Sc2TiGaC in P4/mmm by HISS → computed bandgap energy 0.0 eV
Cu2ZrP2 in P-3m1 by SOGGA11 → computed bandgap energy 0.0 eV
CaMn2Bi2 in P-3m1 by HISS (remark: not the ground state; doubtful) → computed bandgap energy 0.4 eV
Mg3AgZn2 in P4/mmm by DFT (PBEsol) → computed bandgap energy 0.0 eV